At the DFT-HSE06 level, substitutional Mg paired with substitutional O in cubic diamond (C) (charge 0, spin 1, about Cs symmetry, nucleus: C with 3 C at 1.49 to 1.50 Å and 1 Mg at 2.43 Å, with the most spin) (remark: the ground state is unsure) shows an A(¹³C) principal value (smallest in magnitude) of 33.8 MHz, an intermediate-magnitude principal value of the ¹³C hyperfine tensor of 34.2 MHz, a ¹³C hyperfine tensor eigenvalue with the largest absolute value of 150 MHz and a part of the ¹³C hyperfine constant a$_{iso}$ due to core-electron spin polarization of -46.1 MHz.
According to DFT-HSE06, a F substitutional on C paired with a vanadium substitutional on Si in 4H-CSi (4H polytype, charge -1, spin 3/2, on the hexagonal site of Si and the quasi-cubic site of C, about Cs symmetry, nucleus: C with 3 Si at 1.84 Å and 1 V at 2.04 Å, 2.04 Å from the atom with the most spin) has an A(¹³C) principal value (smallest in magnitude) of -9.49 MHz, an intermediate-magnitude principal value of the ¹³C hyperfine tensor of -9.51 MHz, a ¹³C hyperfine tensor eigenvalue with the largest absolute value of -10.8 MHz and a part of the ¹³C hyperfine constant a$_{iso}$ due to core-electron spin polarization of 1.38 MHz.